## intermetallic HoNiCu₄ (101̄0) surface (space group P6̄m2), sites: 1
RPA, on RPBE's structures results
RPA adsorption energy of Cl: -2.74 eV
OH adsorption energy E_ads calculated within the random-phase approximation (RPA): -2.23 eV
E_ads(Cl) − E_ads(OH) (RPA): -0.50 eV

## hafnium titanium carbide (Hf₂Ti₃C₄) (space group C2/m), (010) slab, sites: 1
RPA, on RPBE's structures results
RPA adsorption energy of Cl: -2.43 eV

## tungsten aluminum silicide (W₂AlSi₃) (space group P4mm), (001) slab, sites: 1
RPA, on RPBE's structures results
RPA adsorption energy of Cl: -2.06 eV